Computed values

tetragonal Na₃V₆N₁₁ [P4bm], at 10 gigapascals by LDA+U (remark: doubtful: the gap is so narrow that the bands may be crossed or inverted) -> calculated E_g (direct) 0.501 eV
cubic Ba₂TiPbO₆ [Fm3̄m] by PBEsol -> heat of formation -2.50 eV/atom
monoclinic AlB₃N₄ [Pm], uniaxial strain ∥ [100]: -1% by GW (G₀W₀@PBEsol) -> calculated electronic band gap 4.20 eV
tetragonal La₂Cu₂Ag [P4/mbm] by LDA (VWN) (remark: doubtful) -> D(E) averaged from about 0.2 eV below to about 0.2 eV above E_F 0.697 states/eV per atom
trigonal AgCuCl₂ [P3m1], (0001) biaxial strain, ε_∥ = +3.6%, ε_⊥ = 0 by AM05 -> frequency of the lowest Γ-point optical mode (negative values denote imaginary frequencies) 25.52 1/cm
orthorhombic Li₂TiMoO₆ [Pmm2] by PBE -> volume per atom 12.6 Å³ per atom
orthorhombic Pb₂YInSe₅ [Cmc2₁] by LDA (remark: doubtful: it includes the strain energy of another functional's geometry) -> heat of formation -0.95 eV/atom
rhombohedral Cs₄HfSnCl₁₂ [R3̄m], under biaxial strain of -3% in the (101̄0) plane by LDA -> volume per atom 26.5 Å³ per atom
Zr2AgCuSi4 [P-4m2], +0.5% uniaxial strain along [110] by LDA -> D(E) averaged from about 0.2 eV below to about 0.2 eV above E_F 0.392 states/eV per atom, energy difference ΔE with respect to the unstrained lattice 0.344 meV per atom, uniaxial normal stress (compression negative) 1.269 GPa
CaNiSi2O6 [C2/c], -2% uniaxial strain along [001] by PBE+U -> maximum site-projected spin moment 1.759 μ_B
tetragonal Pb₂HfSnO₆ [P4/mmm] by MACE-MPA-0 (machine-learned potential) -> elastic stiffness c44 70.69 GPa, Poisson's ratio (Voigt–Reuss–Hill average) 0.285, polycrystalline longitudinal sound velocity 5.283 km/s, shear sound speed (polycrystalline) 2.895 km/s, Debye temperature derived from elastic moduli 397.1 K
rhombohedral Li₂IrMoO₆ [R3] by PBEsol -> net magnetization 0.09 μB/atom